formula  symmetry  case  functional  remark  result
antipolar o-Hf0.5Zr0.5O2 (001) film (Pbca, freestanding, 6 cation layers thick)  -  indexing basis (a, b, c) = (10.0, 5.2, 5.1) Å, interleaved Hf and Zr planes, ε_∥ = -3% (biaxial), both faces bare  r²SCAN+rVV10  not checked against measurements; it may have no barrier to the lower form; only metastable  surface stress along the cell's 5.08 Å edge (positive if tensile) 3.69 N/m; surface stress perpendicular to the cell's 5.08 Å edge (positive if tensile) 3.49 N/m; magnitude of the shear surface stress along the cell's 5.08 Å edge 0.01 N/m
the reaction Si(CH3)3(OCH(CH2N(CH3)2)(CH3))* → dmap* + Si(CH3)3* on Cu(111)  -  dmap: 1-dimethylamino-2-propoxide  harmonic transition-state theory on r²SCAN+rVV10//rev-vdW-DF2  the same calculation in rev-vdW-DF2 missed its lab check on barriers  log10 of the forward rate constant in s⁻¹ (200 °C) -4.2; log10 of the forward rate constant in s⁻¹ (300 °C) -1.5; log10 of the forward rate constant in s⁻¹ (400 °C) 0.4; log10 of the backward rate constant in s⁻¹ (300 °C, per site at unit coverages) -1.6; log10 of the reaction probability per collision from the gas (300 °C) -9.7
bare Si(111), with adatoms and rest atoms (2×2)  -  N atom (bonded to 2 H and C) of intact adsorbed aniline, coverage 0.65 per nm²  r²SCAN on r²SCAN+rVV10 geometries  the real surface's full reconstruction is left out  Bader charge of N (ground state) -1.28 e; Bader charge of N (with the core hole, counting its charge) -1.27 e; adsorbate's gain of Bader electrons with the core hole (which overstates the charge transfer) 0.27
conversion of adsorbed Rh(acac)(CO)2 into Rh(CH3C(O)CHC(CH2)O)(CO)2* and H* on Rh(211) pre-covered with 5.6 Al atoms nm⁻²  -  1.78 nm² cell, acac: acetylacetonate  r²SCAN+rVV10//rev-vdW-DF2  the same calculation in rev-vdW-DF2 missed its lab check on clean surfaces' barriers; the slab's lower magnetic state isn't used; the clean surface's value is doubtful; it binds differently on the clean surface  energy of the transition state less that on the clean surface, both relative to the gas -0.59 eV
clean Ge(111) 2×2 surface with Ge adatoms  -  reaction GaCl3(g) → GaCl2* + Cl* (dissociative adsorption; GaCl2 goes to the Ge rest atom and Cl to the Ge adatom) at an adatom and the nearest rest atom (bare Ge and bare Ge), lateral cell area of 1.66 nm²  r²SCAN+rVV10  this method missed its lab check on barriers  activation barrier (from the adsorbed state) 0.39 eV; transition-state energy (relative to the separated reactants) -1.45 eV; reverse barrier 0.03 eV
intermediate of the gas-phase silylation Rh(acac)(cod) + SiH2Cl2 → Rh(SiHCl2)(cod) + Hacac  -  singlet, whose only reacting bonds are the old Rh-O and the new Rh-Si; Hacac: acetylacetone (enol), acac: acetylacetonate, cod: 1,5-cyclooctadiene  ωB97X-D3(BJ)  -  entropy at 298 K and 1 bar relative to the separated reactants -171.5 J/(mol K); Rh-H distance (additional bond between the two reactants) 1.53 Å; Rh-H Mayer bond order (additional bond between the two reactants) 0.83; total Hirshfeld charge on the first reactant's atoms 0.24 e
MgAl2O4 spinel  Fd-3m  interstitial Ag  r²SCAN with HSE06 band edges  a lower state may be missing; a charge may not be stable; the carriers may be the host's own; a further charge may be stable  highest stable charge 4 e
quartz (SiO2)  P3221  zirconium incorporated on the silicon sublattice paired with sulfur incorporated on the oxygen sublattice (Zr_Si–S_O), charge +3, spin 1/2, about C1 symmetry, nucleus: Si with 3 O at 1.59 Å and 1 S at 2.34 Å, 2.34 Å from the atom with the most spin  PBEsol on HSE06 geometries  the isotropic part lacks core polarization  isotropic ²⁹Si hyperfine coupling a 19.3 MHz; axial ²⁹Si hyperfine coupling b (A∥ = a + 2b) 0.54 MHz
lone Rh adatom at a square-microfaceted A step on Ni(111)  -  -  transition-state theory on r²SCAN+rVV10 with RPBE's prefactor  this method missed its lab check on barriers; the prefactor is assumed, and may be tenfold off; only a scale, as the barrier is under 3 kT  rate per path of descending the step by exchange (250 °C) 1.1e+11 s⁻¹; rate per path of descending the step by exchange (400 °C) 2e+11 s⁻¹
the aqueous cleavage of the Si-Si bond of SiH(SiH3)(OH)-SiH3 (a cluster model of silicon) by HF with H3O⁺  -  3 further explicit waters, etchant at 1 mol/L, its parts already together, associative path  r²SCAN-D4/SMD//B3LYP-D4  this method missed its lab check  Gibbs energy barrier at 25 °C (largest rise from the reactants or any minimum reached first) 110.8 kJ/mol; log10 of the Eyring rate per bond in s⁻¹ (25 °C, 1 mol/L of preassociated etchant) -6.6
amorphous 4:1:1 indium-gallium-zinc oxide  -  Zn atom (neighbours O at 1.91, 1.91 and 2.06 Å; H at 1.64 Å; nearest metal Ga at 3.01 Å; 1.64 Å from the defect) at an O vacancy with one H 2.6 Å away (charge -1; as H on metal; the missing O was bonded to 3 In and 1 Zn; the metals nearest to the vacant site are Ga at 1.7 Å, In at 1.7 Å, In at 2.5 Å, In at 2.9 Å and Zn at 3.2 Å)  HSE06 on r²SCAN geometries  such values missed their lab check; a learned potential made the glass; metals trap two of the electrons, and in HSE06 such forms are almost never as stable as charge +1; the sign means little, as η is near 1  quadrupole coupling C_Q of ⁶⁷Zn -19.0 MHz; field-gradient asymmetry η 0.94
iridium interstitial in amorphous La2Si2O7  -  lowest-energy site per supercell, averaged over supercells  HSE06 on r²SCAN geometries  not checked against measurements; a learned potential made the glass  transition level above valence band (+3/+2) 2.05 eV; transition level above valence band (+2/+1) 2.61 eV; transition level above valence band (+1/0) 3.50 eV; transition level above valence band (0/-1) 3.84 eV